Simulation summary

Calculations on the gas-phase activation of Si₂H₆ by Ru(tmm)(CO)₂ leading to the oxidative addition product Ru(SiH₃)₂(tmm)(CO)₂ (tmm: trimethylenemethane) with transition-state theory with Eckart tunneling on ωB97M-V//ωB97X-D3(BJ) (remark: this method missed its lab check on rates; overstated, as the saddle lies below the reactants; may be far slower at low pressure) yield a log₁₀[k_∞(100 °C)/(cm³ molec⁻¹ s⁻¹)] of -12.0, a log₁₀[k_∞(200 °C)/(cm³ molec⁻¹ s⁻¹)] of -12.6, a log₁₀[k_∞(300 °C)/(cm³ molec⁻¹ s⁻¹)] of -13.0 and a log₁₀[k_∞(400 °C)/(cm³ molec⁻¹ s⁻¹)] of -13.2. With transition-state theory with Eckart tunneling on r²SCAN-D4//ωB97X-D3(BJ), we obtain for the gas-phase reaction RuO4 + Si(CH3)(OSiH3)3 → RuO3(OSi(OSiH3)3)(CH3) (second reactant: a molecular model of a methyl; surface modeled: a low-k organosilicate) (remark: not checked against measurements; spin-contaminated) a log₁₀[k_∞(100 °C)/(cm³ molec⁻¹ s⁻¹)] of -45.7, a log₁₀[k_∞(200 °C)/(cm³ molec⁻¹ s⁻¹)] of -39.2, a log₁₀[k_∞(300 °C)/(cm³ molec⁻¹ s⁻¹)] of -34.9 and a log₁₀[k_∞(400 °C)/(cm³ molec⁻¹ s⁻¹)] of -31.8. Calculations on the formation of MoH(CH₃O)(CO)₅ from Mo(CO)₅ and CH₃OH by gas-phase oxidative addition with transition-state theory with Eckart tunneling on r²SCAN-D4//ωB97X-D3(BJ) (remark: the same calculation in ωB97M-V missed its lab check on rates; may be far slower at low pressure) yield a log₁₀[k_∞(100 °C)/(cm³ molec⁻¹ s⁻¹)] of -25.9, a log₁₀[k_∞(200 °C)/(cm³ molec⁻¹ s⁻¹)] of -23.4, a log₁₀[k_∞(300 °C)/(cm³ molec⁻¹ s⁻¹)] of -21.7 and a log₁₀[k_∞(400 °C)/(cm³ molec⁻¹ s⁻¹)] of -20.4. With transition-state theory with Eckart tunneling on PBE0-D3(BJ)//ωB97X-D3(BJ), we obtain for the gas-phase reaction WCl₅ + HI → WCl₄I + HCl (remark: the same calculation in ωB97M-V missed its lab check on rates; strong spin-orbit coupling is left out) a log₁₀[k_∞(100 °C)/(cm³ molec⁻¹ s⁻¹)] of -14.2, a log₁₀[k_∞(200 °C)/(cm³ molec⁻¹ s⁻¹)] of -13.9, a log₁₀[k_∞(300 °C)/(cm³ molec⁻¹ s⁻¹)] of -13.8 and a log₁₀[k_∞(400 °C)/(cm³ molec⁻¹ s⁻¹)] of -13.6. Calculations on MoCl₅ + (CH₃)₃CNH₂ → Mo((CH₃)₃CNH)Cl₄ + HCl (protonolysis, gas phase) with transition-state theory with Eckart tunneling on PW6B95-D3(BJ)//ωB97X-D3(BJ) (remark: the same calculation in ωB97M-V missed its lab check on rates) yield a log₁₀[k_∞(100 °C)/(cm³ molec⁻¹ s⁻¹)] of -18.2, a log₁₀[k_∞(200 °C)/(cm³ molec⁻¹ s⁻¹)] of -17.7, a log₁₀[k_∞(300 °C)/(cm³ molec⁻¹ s⁻¹)] of -17.3 and a log₁₀[k_∞(400 °C)/(cm³ molec⁻¹ s⁻¹)] of -17.0. With transition-state theory with Eckart tunneling on PBE0-D3(BJ)//ωB97X-D3(BJ), we obtain for the gas-phase abstraction MoH2Cp2 + NH2 → MoHCp2 + NH3 (remark: not checked against measurements; overstated, as the saddle lies below the reactants) a log₁₀[k_∞(100 °C)/(cm³ molec⁻¹ s⁻¹)] of -10.9, a log₁₀[k_∞(200 °C)/(cm³ molec⁻¹ s⁻¹)] of -11.2, a log₁₀[k_∞(300 °C)/(cm³ molec⁻¹ s⁻¹)] of -11.4 and a log₁₀[k_∞(400 °C)/(cm³ molec⁻¹ s⁻¹)] of -11.5. Calculations on the formation of IrH(CH₂CHCH₂)(NH₂)(CO)₂ from Ir(CH₂CHCH₂)(CO)₂ and NH₃ by gas-phase oxidative addition with transition-state theory with Eckart tunneling on ωB97M-V//ωB97X-D3(BJ) (remark: this method missed its lab check on rates; may be far slower at low pressure) yield a log₁₀[k_∞(100 °C)/(cm³ molec⁻¹ s⁻¹)] of -32.8, a log₁₀[k_∞(200 °C)/(cm³ molec⁻¹ s⁻¹)] of -28.8, a log₁₀[k_∞(300 °C)/(cm³ molec⁻¹ s⁻¹)] of -26.1 and a log₁₀[k_∞(400 °C)/(cm³ molec⁻¹ s⁻¹)] of -24.1. With transition-state theory with Eckart tunneling on ωB97M-V//ωB97X-D3(BJ), we obtain for the gas-phase protolysis Ir(C2H4)2Cp + HI → Ir(C2H4)2I + CpH (remark: this method missed its lab check on rates) a log₁₀[k_∞(100 °C)/(cm³ molec⁻¹ s⁻¹)] of -28.5, a log₁₀[k_∞(200 °C)/(cm³ molec⁻¹ s⁻¹)] of -25.4, a log₁₀[k_∞(300 °C)/(cm³ molec⁻¹ s⁻¹)] of -23.4 and a log₁₀[k_∞(400 °C)/(cm³ molec⁻¹ s⁻¹)] of -22.0.